DFT results

Within PBEsol, Ca2NI (P63/mmc) (+3% biaxial strain in the (10-10) plane, other dimensions held) is found to have a total (electronic + ionic) dielectric constant of 17.3.

rhombohedral BiSbIn2O6 (R3) was studied in MACE-MPA-0+D3(BJ) (machine-learned potential), where its Debye temperature (elastic) equals 231.9 K.